Task: estimate the DFT (r2SCAN) result for NbRuAl in Amm2.
Answer: DOS within ~0.4 eV of EF 0.842 states/eV per atom

Q: What does HSE12s give for PbCdSn2Se4 in Imma?
A: The computed energy gap is 0.00 eV.